| crystal | case | functional | remark | result |
|---|---|---|---|---|
| ZrSiO<sub>4</sub> with an amorphous structure | one Ne atom | r2SCAN+rVV10 | not checked against measurements; a learned potential made the glass | overall permeation barrier along the optimal minimum-energy path (MEP) through the glass, referenced to the isolated gas species (5-cell median) 1.19 eV; zero-point-corrected permeation barrier (maximum along the most favorable pathway through the glass, referenced to the isolated gas-phase species, median of 5 simulation cells) 1.22 eV; activation energy for diffusion, from the most stable site to the top of the easiest path through the glass (median of 5 cells) 1.28 eV; diffusion barrier height ΔE‡ + ΔZPE (highest point of the easiest path through the glass minus the lowest site, median of 5 cells) 1.30 eV |
| hydrogenated silicon-rich silicon nitride (SRN, a-SiN:H, H atomic fraction 13%) represented by Si<sub>52</sub>N<sub>56</sub>H<sub>16</sub> | one H2 molecule, at one cell's bottleneck, in a ring of 7 Si and 5 N atoms, centred 1.3 Å from the nearest atom of the undisturbed glass, closest contact H to H 1.54 Å | rev-vdW-DF2 on r2SCAN+rVV10 geometries | not checked against measurements; the glass is a bond-switching model | gas permeation barrier, taken as the maximum insertion energy along the easiest path through the glass with respect to the free gas 2.54 eV; diffusion barrier (highest point on the lowest-barrier path through the glass, relative to the lowest-energy site) 2.70 eV |
| amorphous GeO2 | one H2 molecule, at one cell's bottleneck, in a ring of 9 Ge and 9 O atoms, centred 2 Å from the nearest atom of the undisturbed glass, closest contact H to O 2.09 Å | rev-vdW-DF2 on r2SCAN+rVV10 geometries | not checked against measurements; a learned potential made the glass | gas permeation barrier, taken as the maximum insertion energy along the easiest path through the glass with respect to the free gas 0.58 eV; diffusion barrier (highest point on the lowest-barrier path through the glass, relative to the lowest-energy site) 0.74 eV |
| As<sub>2</sub>Se<sub>3</sub> with an amorphous structure | one NH3 molecule, at one cell's bottleneck, centred 2.41 Å from the nearest atom of the undisturbed glass, closest contact H to Se 2.35 Å | PBE0-D3(BJ) on r2SCAN+rVV10 geometries | not checked against measurements; a learned potential made the glass; a lower path may be missing | gas permeation barrier, taken as the maximum insertion energy along the easiest path through the glass with respect to the free gas 0.27 eV; diffusion barrier (highest point on the lowest-barrier path through the glass, relative to the lowest-energy site) 0.83 eV |
| TiSi<sub>2</sub>O<sub>6</sub> with an amorphous structure | one H2O molecule | rev-vdW-DF2 on r2SCAN+rVV10 geometries | not checked against measurements; a learned potential made the glass; in some cells one of the path's saddles is unconfirmed, so the barrier may be too low, or a lower path may be missing | overall permeation barrier along the optimal minimum-energy path (MEP) through the glass, referenced to the isolated gas species (5-cell median) 0.25 eV; activation energy for diffusion, from the most stable site to the top of the easiest path through the glass (median of 5 cells) 1.19 eV |
| amorphous Nb2O5 | one N2 molecule, at one cell's bottleneck, in a ring of 6 Nb and 6 O atoms, centred 2.14 Å from the nearest atom of the undisturbed glass, closest contact N to O 2.55 Å | PBE0-D3(BJ) on r2SCAN+rVV10 geometries | not checked against measurements; a learned potential made the glass; bonds of the glass change | gas permeation barrier, taken as the maximum insertion energy along the easiest path through the glass with respect to the free gas 0.82 eV; diffusion barrier (highest point on the lowest-barrier path through the glass, relative to the lowest-energy site) 1.19 eV |
| GeS<sub>2</sub> with an amorphous structure | one N2 molecule, at one cell's bottleneck, centred 2.45 Å from the nearest atom of the undisturbed glass, closest contact N to S 3.10 Å | PBE0-D3(BJ) on r2SCAN+rVV10 geometries | not checked against measurements; a learned potential made the glass; the top is approximate, as no saddle converged | gas permeation barrier, taken as the maximum insertion energy along the easiest path through the glass with respect to the free gas 0.35 eV; diffusion barrier (highest point on the lowest-barrier path through the glass, relative to the lowest-energy site) 0.49 eV |
| WO<sub>3</sub> with an amorphous structure | one N2 molecule, at one cell's bottleneck, centred 2.89 Å from the nearest atom of the undisturbed glass, closest contact N to O 3.00 Å | PBE0-D3(BJ) on r2SCAN+rVV10 geometries | not checked against measurements; a learned potential made the glass; its cells are open ones, with large voids; what the saddle joins is unconfirmed; a lower path may be missing; the top is approximate, as no saddle converged | gas permeation barrier, taken as the maximum insertion energy along the easiest path through the glass with respect to the free gas -0.16 eV |